DFT results

Within DFT (r2SCAN), HfRhCuSn in F-43m, cubic is found to have an average partial charge on hafnium by Bader partitioning of 1.60 e, an average partial charge on rhodium by Bader partitioning of -1.35 e, an average partial charge on copper by Bader partitioning of -0.29 e and an average partial charge on tin by Bader partitioning of 0.05 e.
Within r2SCAN+rVV10, Nb<sub>2</sub>SiS<sub>10</sub> in P2<sub>1</sub>2<sub>1</sub>2, orthorhombic is found to have an average partial charge on niobium by Bader partitioning of 1.86 e, an average partial charge on silicon by Bader partitioning of 2.71 e and an average partial charge on sulfur by Bader partitioning of -0.64 e.
Sr2Rh4Sb3As in P-4m2 was studied in DFT (r2SCAN), where its average partial charge on strontium by Bader partitioning equals 1.41 e, its average partial charge on rhodium by Bader partitioning equals -0.68 e, its average partial charge on antimony by Bader partitioning equals 0.07 e and its average partial charge on arsenic by Bader partitioning equals -0.32 e.
Li<sub>2</sub>CaNiF<sub>6</sub> in R3, rhombohedral was studied in r2SCAN+U, where its average partial charge on lithium by Bader partitioning equals 0.92 e, its average partial charge on calcium by Bader partitioning equals 1.68 e, its average partial charge on nickel by Bader partitioning equals 1.49 e and its average partial charge on fluorine by Bader partitioning equals -0.83 e.
Within r2SCAN+rVV10, PbRuF7 in P-1 is found to have an average partial charge on lead by Bader partitioning of 1.68 e, an average partial charge on ruthenium by Bader partitioning of 2.54 e and an average partial charge on fluorine by Bader partitioning of -0.60 e.
ScMgIrPt in F-43m, cubic was studied in DFT (r2SCAN), where its average partial charge on scandium by Bader partitioning equals 1.65 e, its average partial charge on magnesium by Bader partitioning equals 1.62 e, its average partial charge on iridium by Bader partitioning equals -1.66 e and its average partial charge on platinum by Bader partitioning equals -1.61 e.
Within DFT (r2SCAN), ZrMnSi in Pnma, orthorhombic is found to have an average partial charge on zirconium by Bader partitioning of 1.42 e, an average partial charge on manganese by Bader partitioning of 0.08 e and an average partial charge on silicon by Bader partitioning of -1.51 e.
CaScAgAu in P4mm, tetragonal was studied in DFT (r2SCAN), where its average partial charge on calcium by Bader partitioning equals 1.35 e, its average partial charge on scandium by Bader partitioning equals 1.60 e, its average partial charge on silver by Bader partitioning equals -1.29 e and its average partial charge on gold by Bader partitioning equals -1.66 e.
Within DFT (r2SCAN), GaTi4N3 in P63/mmc is found to have an average partial charge on gallium by Bader partitioning of -0.98 e, an average partial charge on titanium by Bader partitioning of 1.63 e and an average partial charge on nitrogen by Bader partitioning of -1.85 e.
Within DFT (r2SCAN), Ba2Sr8Mg in P4/mmm is found to have an average partial charge on barium by Bader partitioning of 0.46 e, an average partial charge on strontium by Bader partitioning of 0.17 e and an average partial charge on magnesium by Bader partitioning of -2.31 e.
Within DFT (r2SCAN), YAu<sub>5</sub> in F-43m, cubic is found to have an average partial charge on yttrium by Bader partitioning of 1.90 e and an average partial charge on gold by Bader partitioning of -0.38 e.
Within DFT (r2SCAN), Ba<sub>2</sub>Re<sub>6</sub>S<sub>11</sub> in R-3c, rhombohedral is found to have an average partial charge on barium by Bader partitioning of 1.54 e, an average partial charge on rhenium by Bader partitioning of 0.99 e and an average partial charge on sulfur by Bader partitioning of -0.82 e.
PdZnAl<sub>3</sub> in Cmce, orthorhombic was studied in DFT (r2SCAN), where its average partial charge on palladium by Bader partitioning equals -3.33 e, its average partial charge on zinc by Bader partitioning equals -0.19 e and its average partial charge on aluminum by Bader partitioning equals 1.17 e.
La<sub>2</sub>Pd<sub>4</sub>InGe<sub>3</sub> in P-4m2, tetragonal was studied in DFT (r2SCAN), where its average partial charge on lanthanum by Bader partitioning equals 1.62 e, its average partial charge on palladium by Bader partitioning equals -0.78 e, its average partial charge on indium by Bader partitioning equals 0.33 e and its average partial charge on germanium by Bader partitioning equals -0.15 e.
Within DFT (r2SCAN), Ac(CN<sub>2</sub>)F in Cmcm, orthorhombic is found to have an average partial charge on actinium by Bader partitioning of 2.37 e, an average partial charge on carbon by Bader partitioning of 1.74 e, an average partial charge on nitrogen by Bader partitioning of -1.63 e and an average partial charge on fluorine by Bader partitioning of -0.84 e.
Within DFT (r2SCAN), Rh<sub>2</sub>GeP in P2<sub>1</sub>/c, monoclinic is found to have an average partial charge on rhodium by Bader partitioning of -0.21 e, an average partial charge on germanium by Bader partitioning of 0.44 e and an average partial charge on phosphorus by Bader partitioning of -0.02 e.